Computed values

1. WCl6 adsorbed on the bare (110) facet of W, coverage 0.88 per nm², reacted: split into WCl4 (on W) and 2 × Cl (on W), 2 W-Cl bonds opened: rev-vdW-DF2 min d(W–W) (adsorbate–substrate) 2.58 Å